DFT results

crystal, system, theory, remark, result
polar Pca2₁ ZrO2 containing Sc on 6.25% of cation sites together with compensating O-site vacancies on 1.56% of O sites, "-2% biaxial strain relative to the polar phase's (001) plane, lowest-energy orientation for this phase, one Zr30Sc2O63 SQS cell", HSE06 on r2SCAN+rVV10 geometries, not checked against measurements, highest filled level relative to the polar Pca21 film's (aligned at the anions) -0.08 eV; lowest empty level relative to the polar Pca21 film's (aligned at the anions) -0.04 eV
hydroxylated α-Al2O3(0001) (15.3 bridging OH per nm²) with adsorbed N2, "adsorbed as the whole molecule, 0.73 per square nanometre", r2SCAN+rVV10, -, shortest nonbonded distance from adsorbate N to surface H 2.68 Å; largest change in N-N bond length on adsorption 0.000 Å
"methylated a-SiO2 slab modeling SiOCH, bearing 2.8 Si-CH3 groups and 1.4 OH groups per nm²", "reaction acetone → C3H6O(CH3)* (in which the surface's Si-C bond parts, with what it took from the surface in brackets), 1.45 nm² of surface per supercell", HSE06-D3(BJ)//r2SCAN+rVV10, r2SCAN+rVV10 missed its lab check on barriers; one patch of a glass that a learned potential made; the slab may have a lower form, activation barrier (from the adsorbed state) 3.17 eV; transition-state energy (relative to the separated reactants) 2.31 eV
an O vacancy holding one H in amorphous In-Ga-Zn oxide (In:Ga:Zn = 1:3:6), "charge +1, with H bonded to In at 1.86 Å, In at 2.30 Å, and 2.61 Å from the nearest O", r2SCAN, a learned potential made the glass; this method's wavenumbers just missed their lab check, highest harmonic wavenumber of H 1313 cm-1; Bader charge of H -0.46 e
amorphous In-Ga-Zn oxide (In:Ga:Zn = 10:1:1), "In atom (bonded to 5 O at 2.06 to 2.17 Å), defect-free, quenched sample 1", HSE06 on r2SCAN geometries, "such values missed their lab check, which had only other elements; a learned potential made the glass", quadrupole coupling C_Q of ¹¹⁵In -159 MHz
single Rh atom on unsupported pristine trigonal-prismatic (1H) monolayer MoS2 at 2% equibiaxial tensile strain, "adsorption configuration, supercell of 81 atoms excluding the adatom", HSE06+rVV10 on r2SCAN+rVV10 geometries, -, highest filled level relative to the vacuum (on the atom's side) -5.81 eV; lowest empty level relative to the vacuum (on the atom's side) -4.65 eV
surface reaction RuO3(OH)_ads → RuO4_ads + H_ads on single-crystal Ru(0001), -, rev-vdW-DF2, -, O-H distance in the transition state (breaking bond) 1.47 Å; magnitude of the transition state's imaginary frequency (rigid slab) 1187 cm-1; net Bader charge on the adsorbate in the transition state -2.24 e; zero-point correction to the forward barrier -0.19 eV
Si2N2O (amorphous), "one N2 molecule, at the bottleneck of one cell, ring of 5 Si, 4 N and 1 O atoms, centered 1.04 Å from the nearest atom of the unperturbed glass, shortest contact N–O 2.19 Å", PBE0-D3(BJ) on r2SCAN+rVV10 geometries, "not checked against measurements; a learned potential made the glass; for the intact gas, which may also react with the glass", "barrier to permeation (highest point of the easiest path through the glass, relative to the free gas) 6.37 eV; barrier to diffusion (highest point of the easiest path through the glass, relative to the lowest site) 6.14 eV"